DFT results

rutile TiO2, (001) film strained 25% of the way to the lattice of RuO2, space group P42/mnm, the ideal rutile cell's axes a ≤ b; DFT-LDA (remark: the same calculation in PBEsol on the r2SCAN+rVV10 structure missed its lab check); high-frequency dielectric constant along a 7.51; optical dielectric constant along the b axis 7.51; optical permittivity ε∞ along c 8.82
ionizing collision of an electron with a free MoOS molecule producing MoO + S⁺ + 2e; B2GP-PLYP-D3(BJ)//ωB97X-D3(BJ) (remark: not checked against measurements); minimum energy thermochemically required for the reaction at 0 K 15.27 eV